We ran DFT (r2SCAN) on NaCl-type thorium nitride and found that its D(E) averaged from about 0.2 eV below to about 0.2 eV above EF is 0.470 states/eV per atom and its average Fermi velocity is 7.360 10⁵ m/s.